Within PBEsol on r2SCAN geometries, interstitial H (3.0 Å into the electrode from the electrode's outer plane that the polarization points towards; nearest its centre are H at 0.0 Å, W at 1.8 Å and W at 1.9 Å) in a stack of W(001)/Hf0.5Zr0.5O2/W(001) heterostructure with Hf0.5Zr0.5O2 in the orthorhombic phase (remark: atoms' shifts narrowly missed their lab check; one small model of the interface) is found to have a defect-induced initial-state W 4f CLS of a single atom at 1.8 Å from the centre of the defect of 0.08 eV, a change in W 4f binding energy on introducing the defect (initial-state model, 3-atom average at 1.9 Å from the defect centre) of 0.09 eV, a defect-induced initial-state W 4f CLS of a single atom at 2.8 Å from the centre of the defect of 0.04 eV, a defect-induced initial-state W 4f CLS of a single atom at 2.9 Å from the centre of the defect of 0.04 eV, a change in W 4f binding energy on introducing the defect (initial-state model, 2-atom average at 3.0 Å from the defect centre) of 0.04 eV and a defect-induced initial-state W 4f CLS of a single atom at 3.5 Å from the centre of the defect of 0.00 eV.
Within HSE06 on r2SCAN geometries, an O atom (neighbours Ga at 1.93 Å (which has 3 O), In at 2.15 Å (6 O), In at 2.22 Å (5 O); 2.9 Å from the defect) at an O vacancy holding one H (charge 0; as H on metal; the missing O was bonded to 1 In, 2 Ga and 1 Zn; nearest metals Ga at 1.8 Å, In at 1.9 Å, Zn at 2.6 Å, Ga at 2.6 Å and In at 3.6 Å) in amorphous phase of In-Ga-Zn-O with 1:2:1 cation stoichiometry (remark: not checked against measurements; a learned potential made the glass; this form is never the stable one in HSE06) is found to have a Fermi contact coupling A_iso of ¹⁷O of -58.4 MHz, a ¹⁷O hyperfine tensor eigenvalue closest to zero of -44.4 MHz, a principal value of A(¹⁷O) with the second-largest magnitude of -44.8 MHz and an oxygen-17 principal hyperfine parameter A of largest magnitude of -86.0 MHz.
an O interstitial near the Al2SiO5/GaN(0001) interface (5.4 Å into the GaN from interface 2, the N face, (000-1), of GaN against Al2SiO5, bonded to 4 Ga at charge +2, bonded to 3 Ga at charge -2) was studied in TASK (remark: one site in one model; includes a wider rearrangement of the stack; the defect moves or rebonds away from this site; the same calculation in HSE06 missed its lab check), where its disproportionation energy U_eff for 2 D^q → D^(q+1) + D^(q−1), q = +1 equals 0.00 eV and its disproportionation energy U_eff for 2 D^q → D^(q+1) + D^(q−1), q = 0 equals 1.73 eV.
Within rev-vdW-DF2, solid Ga2(C2H6NO)2(Et)4 (C2H6NO has SMILES NCC[O-]) (molecular crystal, space group P21/c, 2 formula units per primitive cell, hypothetical packing copied from the Al analogue) (remark: this method missed its lab check on differences between like compounds; melting and decomposition are ignored; this method overstates metal-organics' vapor pressures, on average over tenfold; the molecule's bonding changes as it leaves the crystal; this functional's sublimation energies depend on the pseudopotentials) is found to have a decadic logarithm of the saturation pressure p_sat in Pa at 25 °C of -2.3, a decadic logarithm of the saturation pressure p_sat in Pa at 50 °C of -0.8, a decadic logarithm of the saturation pressure p_sat in Pa at 100 °C of 1.7, a decadic logarithm of the saturation pressure p_sat in Pa at 150 °C of 3.6 and a sublimation temperature T_sub at a vapour pressure of 1 mmHg of 384 K.